{"compound": "amorphous InGaZnO4 (cooled at 270 K/ps)", "system": "O vacancy holding one H (charge 0; as H on metal; the missing O was bonded to 2 In and 1 Ga; nearest metals In at 2.0 Å, Zn at 2.2 Å, Zn at 2.6 Å, Zn at 2.7 Å and Ga at 2.9 Å)", "method": "HSE06 on r2SCAN geometries", "remark": "not checked against measurements; a learned potential made the glass; it may ionize in a larger cell", "standard deviation of the full EPR spectrum due to In, Ga and H hyperfine splittings [mT]": 649.8, "standard deviation of the full EPR spectrum due to In, Ga and H hyperfine splittings excluding the largest-contributing nucleus [mT]": 12.4, "spin participation ratio (as a fraction of a cell of about 170 atoms)": 0.025}
{"compound": "amorphous In-Ga-Zn oxide (In:Ga:Zn = 1:3:6)", "system": "interstitial H (charge 0; as H on metal; nearest metals Ga at 1.8 Å, Ga at 2.5 Å, Zn at 2.7 Å, Zn at 3.1 Å and Zn at 3.3 Å)", "method": "DFT (r2SCAN)", "remark": "not checked against measurements; a learned potential made the glass; this form is never the stable one in HSE06", "standard deviation of the full EPR spectrum due to In, Ga and H hyperfine splittings [mT]": 20.2, "standard deviation of the full EPR spectrum due to In, Ga and H hyperfine splittings excluding the largest-contributing nucleus [mT]": 12.2, "spin participation ratio (as a fraction of a cell of about 150 atoms)": 0.043}
{"compound": "amorphous Ga₂O₃", "system": "O vacancy (charge +1; the missing O was bonded to 2 Ga; nearest metals Ga at 1.7 Å, Ga at 1.9 Å, Ga at 3.0 Å, Ga at 3.5 Å and Ga at 3.6 Å)", "method": "LAK on r2SCAN geometries", "remark": "not checked against measurements; a learned potential made the glass; this form is never the stable one in HSE06", "standard deviation of the full EPR spectrum due to In, Ga and H hyperfine splittings [mT]": 120.5, "standard deviation of the full EPR spectrum due to In, Ga and H hyperfine splittings excluding the largest-contributing nucleus [mT]": 4.7, "spin participation ratio (as a fraction of a cell of about 180 atoms)": 0.027}
{"compound": "amorphous In-Ga-Zn oxide (In:Ga:Zn = 2:1:3)", "system": "O vacancy holding one H (charge 0; as H on metal; the missing O was bonded to 2 In and 2 Zn; nearest metals Zn at 1.9 Å, In at 2.0 Å, Zn at 2.0 Å, In at 2.5 Å and In at 3.5 Å)", "method": "DFT (r2SCAN)", "remark": "not checked against measurements; a learned potential made the glass; it may ionize in a larger cell; this form is never the stable one in HSE06", "standard deviation of the full EPR spectrum due to In, Ga and H hyperfine splittings [mT]": 519.3, "standard deviation of the full EPR spectrum due to In, Ga and H hyperfine splittings excluding the largest-contributing nucleus [mT]": 21.4, "spin participation ratio (as a fraction of a cell of about 160 atoms)": 0.040}
{"compound": "amorphous indium gallium zinc oxide with an atomic ratio of In:Ga:Zn = 2:1:1", "system": "O vacancy (charge +1; the missing O was bonded to 2 In and 1 Ga; nearest metals Ga at 1.8 Å, In at 2.1 Å, In at 2.4 Å, In at 2.8 Å and Ga at 3.4 Å)", "method": "DFT (r2SCAN)", "remark": "not checked against measurements; a learned potential made the glass; this form is never the stable one in HSE06", "standard deviation of the full EPR spectrum due to In, Ga and H hyperfine splittings [mT]": 199.5, "standard deviation of the full EPR spectrum due to In, Ga and H hyperfine splittings excluding the largest-contributing nucleus [mT]": 20.9, "spin participation ratio (as a fraction of a cell of about 170 atoms)": 0.061}
{"compound": "In-Ga-O in the amorphous phase (In:Ga at. ratio 1:1)", "system": "O vacancy (charge +1; the missing O was bonded to 3 In and 1 Ga; nearest metals In at 1.9 Å, In at 2.1 Å, Ga at 2.4 Å, In at 2.6 Å and In at 3.8 Å)", "method": "DFT (r2SCAN)", "remark": "not checked against measurements; a learned potential made the glass; this form is never the stable one in HSE06", "standard deviation of the full EPR spectrum due to In, Ga and H hyperfine splittings [mT]": 323.6, "standard deviation of the full EPR spectrum due to In, Ga and H hyperfine splittings excluding the largest-contributing nucleus [mT]": 40.6, "spin participation ratio (as a fraction of a cell of about 180 atoms)": 0.045}
{"compound": "amorphous Ga-Zn oxide (Ga:Zn = 2:1)", "system": "O vacancy (charge +1; the missing O was bonded to 2 Ga and 1 Zn; nearest metals Zn at 1.9 Å, Ga at 1.9 Å, Ga at 2.5 Å, Ga at 3.1 Å and Ga at 3.2 Å)", "method": "LAK on r2SCAN geometries", "remark": "not checked against measurements; a learned potential made the glass; this form is never the stable one in HSE06", "standard deviation of the full EPR spectrum due to In, Ga and H hyperfine splittings [mT]": 72.3, "standard deviation of the full EPR spectrum due to In, Ga and H hyperfine splittings excluding the largest-contributing nucleus [mT]": 3.2, "spin participation ratio (as a fraction of a cell of about 170 atoms)": 0.041}
{"compound": "amorphous In-Ga-Zn oxide (In:Ga:Zn = 1:4:1)", "system": "O vacancy holding one H (charge 0; as H on metal; the missing O was bonded to 1 In and 3 Ga; nearest metals Ga at 1.8 Å, Ga at 2.0 Å, Ga at 2.4 Å, In at 2.5 Å and Ga at 3.3 Å)", "method": "DFT (r2SCAN)", "remark": "not checked against measurements; a learned potential made the glass; this form is never the stable one in HSE06", "standard deviation of the full EPR spectrum due to In, Ga and H hyperfine splittings [mT]": 97.6, "standard deviation of the full EPR spectrum due to In, Ga and H hyperfine splittings excluding the largest-contributing nucleus [mT]": 21.0, "spin participation ratio (as a fraction of a cell of about 170 atoms)": 0.033}